First-principles data

crystal  symmetry  functional  electrical resistivity due to phonon scattering at room temperature along the least resistive direction [micro-ohm cm]
HfZrAu2Ga2  P-6m2  r²SCAN  44.43